DFT-LDA predicts that In8N4P2SbAs (P1) (remark: doubtful: it includes the strain energy of another functional's geometry) has a mixing energy relative to In4N2PAs and In4N2PSb in the Cm structure of 6.406 meV/atom.